Calculated properties

With PBEsol, we obtain for neutral V_Fe in trigonal Ba3Fe3Si2TaO14 (P321) (46-atom cell) (remark: not the ground state) a total spin magnetic moment of the cell of 22 μB and a largest local spin magnetic moment μ_spin of 3.675 μB. Calculations on the (001) surface plane of tetragonal AgScTe2 (P-42_1m) (18.2 Å film) with mBEEF yield a conduction band minimum below the vacuum level of 4.3 eV.